Computed values

Al2TeSe (space group R3m, no. 160); optB86b-vdW; effective mass of electrons: 0.36 m₀
LiNbO3-type MnTiO3; r2SCAN meta-GGA (remark: doubtful); effective mass of electrons: 2.72 m₀